r²SCAN predicts that W6Fe7 (space group R-3m, rhombohedral) has a maximum on-site magnetic moment of 2.63 μ_B, a saturation magnetic polarisation Js of 0.00 T, a magnitude of the spin polarization at the Fermi level of 0.0 % and a lowest energy among non-FM spin configurations, referenced to FM of -10 meV per magnetic atom.
r²SCAN predicts that ScCrO2F2 (space group I41md, tetragonal) has a maximum on-site magnetic moment of 2.34 μ_B, a saturation magnetic polarisation Js of 0.00 T and a lowest energy among non-FM spin configurations, referenced to FM of -33 meV per magnetic atom.
r²SCAN+U gives Sr2FeReO6 (space group Fm-3m, cubic) a maximum on-site magnetic moment of 3.86 μ_B, a saturation magnetic polarisation Js of 0.28 T, a magnitude of the spin polarization at the Fermi level of 100 % and a lowest energy among non-FM spin configurations, referenced to FM of 32 meV per magnetic atom. In the lab, Sr2FeReO6 (double perovskite, I4/m) shows a saturation moment per atom of 0.27 μB (4.2 K).
r²SCAN+U gives BaCrF6 (space group C2/m) a maximum on-site magnetic moment of 1.62 μ_B, a saturation magnetic polarisation Js of 0.21 T and a lowest energy among non-FM spin configurations, referenced to FM of 1 meV per magnetic atom.